Crystal & Space group & Case & Method & Remark & Result \\
\hline
HfPd2Cu & I4/mmm & (100) surface, 7.9 Å film & HISS+SOC & - & calculated energy band gap 0.00 eV \\
EuAgSeF & P4/nmm & (101) surface, 11.1 Å film & hybrid DFT (HSE06) & doubtful: it includes the strain energy of another functional's geometry & surface energy 0.58 J m-2 \\
Cu$_2$Ru$_2$NiIr & C2/m & - & MACE-MPA-0 (machine-learned potential) & - & aggregate shear-wave velocity V$_S$ 2.837 km s⁻¹; θ$_D$ from elastic constants 401.0 K \\
W$_2$CuSrO$_8$ & P$\bar{1}$ & - & DFT-PBEsol & - & highest spin magnetic moment among all atomic sites 0.597 μ_B \\
Pb2Sn4ZnHgSe8 & C2/m & - & DFT (r2SCAN) & - & volume 26.3 A^3/atom \\
C11b AlCr$_2$ & I4/mmm & cadmium-for-aluminum substitution, on 1 of 9 sublattice sites & vdW-DF3-opt2 & - & density of states within about 0.4 eV of the Fermi energy 0.788 states/eV per atom \\
Ag$_6$LaSr$_2$(10$\bar{1}$0) surface & P6/mmm & 7.1 Å thick & HISS & doubtful: it includes the strain energy of another functional's geometry & surface energy 0.70 J m-2 \\
CoPdNi2 & P-6m2 & Fe substituting for Pd, 1 in 9 & DFT (r2SCAN) & - & a-axis lattice constant 2.570 Å; cell length c 8.241 Å; average distance from the dopant site to its 12 nearest neighbors 2.585 Å; atomic volume change ΔΩ/Ω$_0$ -0.771 % \\
Ga$_4$InN$_4$Sb & Imm2 & - & DFT (r2SCAN) & - & density ρ 6.439 g/cm³; nearest-neighbor distance averaged over all atoms 2.070 Å; a-axis lattice constant 3.202 Å; b lattice parameter 18.82 Å; cell length c 4.892 Å; mean interatomic distance between nitrogen and its 4 nearest neighbouring atoms 2.028 Å \\
SnCo$_4$Sc$_5$(110) surface & P4/mmm & 8.7 Å thick & HSE12s & - & calculated energy band gap 0.00 eV \\
PdAuIn2 & Fm-3m & (110) surface, 11.7 Å film & rev-vdW-DF2 & doubtful & density of states within about 0.2 eV of the Fermi energy 0.338 states/eV per atom \\
Al$_2$Co & P4/mmm & lead-for-aluminum substitution, on 1 of 16 sublattice sites & DFT (LDA) & - & density of states within about 0.4 eV of the Fermi energy 0.497 states/eV per atom \\
MnLiPO$_4$ & Cmcm & copper-for-manganese substitution, on 1 of 4 sublattice sites & AM05+U & not the ground state & net magnetic moment of the simulation cell (spin only) 15.96 μ_B; highest spin magnetic moment among all atomic sites 4.633 μ_B \\
L12 Co$_3$V & - & iridium-for-cobalt substitution, on 1 of 24 sublattice sites & DFT-PBEsol & - & density of states within about 0.4 eV of the Fermi energy 0.986 states/eV per atom \\
NiIr$_9$Ru$_2$ & P4/mmm & - & DFT (r2SCAN) & - & a-axis lattice constant 3.807 Å; cell length c 11.45 Å \\
InNi$_2$La & R$\bar{3}$m & - & DFT-PBEsol & - & volume 19.4 A^3/atom \\
ZnRu$_3$Mn$_3$P$_4$ & P$\bar{6}$m2 & arsenic-for-phosphorus substitution (9-fold site), on 1 of 12 sublattice sites & DFT-PBEsol & - & density of states within about 0.4 eV of the Fermi energy 0.680 states/eV per atom; spin polarisation in the vicinity of the Fermi level -5.74 %; net magnetic moment of the simulation cell (spin only) 13.1 μ_B; highest spin magnetic moment among all atomic sites 1.528 μ_B \\
Mo$_4$W$_5$Ta & P4/mmm & neutral molybdenum antisite on the tungsten site (site 3 of 3), 40 atoms per supercell, pure elements as reference & MACE-MPA-0 (machine-learned potential) & - & defect formation enthalpy ΔH$_f$ 0.02 eV \\
TiSi$_4$C$_5$ & Cm & neutral carbon antisite on the silicon site (site 4 of 4), 30 atoms per supercell, pure elements as reference & MACE-MPA-0 (machine-learned potential) & - & defect formation enthalpy ΔH$_f$ 3.87 eV \\
Ga$_4$Mg$_6$Ba & P$\bar{6}$m2 & neutral gallium vacancy (8-fold site), 33 atoms per supercell, pure elements as reference & hybrid DFT (HSE06) & doubtful: it includes the strain energy of another functional's geometry & defect formation enthalpy ΔH$_f$ 1.11 eV \\
Pd$_2$Co$_2$Fe & Cm & - & MACE-MPA-0 (machine-learned potential) & doubtful & volume 13.3 A^3/atom \\
Ir$_3$Ru$_3$W$_2$ & Pm & palladium-for-iridium substitution (site 3 of 3), on 1 of 12 sublattice sites & hybrid DFT (HSE06) & - & ΔE$_{sub}$ 0.88 eV \\
VW3N4 & Pmm2 & Mo substituting for W (site 1 of 3), 1 in 12 & DFT-PBEsol & - & density of states within about 0.4 eV of the Fermi energy 0.503 states/eV per atom \\
InRh$_3$Mg$_2$ & P4/mmm & tin-for-indium substitution, on 1 of 4 sublattice sites & DFT-PBEsol & - & density of states within about 0.4 eV of the Fermi energy 0.456 states/eV per atom \\
PtPdNi2Ge4 & Pm & Zn substituting for Pt, 1 in 4 & HSE12s & - & density of states within about 0.4 eV of the Fermi energy 0.236 states/eV per atom \\
Ti3Pd5 & P4/mmm & Zr substituting for Ti (next to 9 Pd and 5 Ti), 1 in 12 & DFT (r2SCAN) & - & a-axis lattice constant 3.293 Å; cell length c 11.47 Å; average distance from the dopant site to its 14 nearest neighbors 2.969 Å; atomic volume change ΔΩ/Ω$_0$ 1.231 % \\
GaLaSe$_2$ & Cmcm & - & TASK & - & density of states within about 0.2 eV of the Fermi energy 0.120 states/eV per atom \\
Ca$_3$BSbO$_3$ & P6$_3$/mmc & sulfur-for-oxygen substitution, on 1 of 18 sublattice sites & hybrid DFT (HSE06) & - & calculated maximum gap around the Fermi energy 2.825 eV; calculated gap between the highest occupied and lowest unoccupied levels 2.825 eV \\
TaSe$_2$ & - & tellurium-for-selenium substitution in a sheet, on 1 of 24 sublattice sites & DFT (r2SCAN) & doubtful: the cells may differ in a second way, such as a distortion that only some of them made, so their differences needn't come from the stated change & a-axis lattice constant 3.483 Å; distance between the outermost atomic planes 3.573 Å; relative change in area per atom 0.883 % \\
Rh$_2$CaGe$_2$(100) surface & I4/mmm & 4.1 Å thick & DFT-PBEsol & - & surface energy 1.56 J m-2 \\
In$_6$PSb$_5$ & C2/m & - & MACE-MPA-0 (machine-learned potential) & without LO-TO splitting & ω$_{max}$(Γ) 167 cm⁻¹ \\
RbCs$_2$I$_3$ & Immm & - & DFT (r2SCAN) & - & m$_e$* 0.36 m_0 \\